## YB [Cmcm]
r2SCAN+rVV10 results
reflectance (450 nm): 36 %
reflectance (550 nm): 43 %
reflectance (633 nm): 48 %
reflectance (650 nm): 49 %